Computed values

When Rh7Ga (Fm-3m) is calculated with DFT (r2SCAN), the contribution of {100} to the surface area of the equilibrium crystal shape (ECS) is 13 %.
When Sn2Co21B6 (Fm-3m, #225) is calculated with DFT (r2SCAN) (remark: with most of the surface rearranged), the contribution of {100} to the surface area of the equilibrium crystal shape (ECS) is 27 %.